Calculated properties

[r2SCAN+rVV10 on rescaled rev-vdW-DF2 geometries] F-atom adlayer on Mo3Si(110) (Si-terminated), 10.3 F atoms per nm² (remark: the same calculation in rev-vdW-DF2 missed its lab check on pure metals; metastable, as a structure with another adatom moved lies lower): average binding energy per F with μ_F = E(HF, g) − ½ E(H2, g), negative if exothermic = -1.05 eV